DFT results

1. amorphous Si$_{22}$Sb$_{40}$Se$_{38}$ (at.%): r2SCAN with HSE06's shift (remark: a learned potential made the glass; this method missed its lab check) refractive index (1550 nm) 3.461
2. amorphous Si$_{11}$Sb$_7$Te$_{55}$Se$_{27}$ (at.%): r2SCAN with HSE06's shift (remark: a learned potential made the glass; this method missed its lab check) refractive index (1550 nm) 3.563
3. amorphous Ge$_{10}$Te$_{90}$: r2SCAN with HSE06's shift (remark: a learned potential made the glass) refractive index (1550 nm) 4.758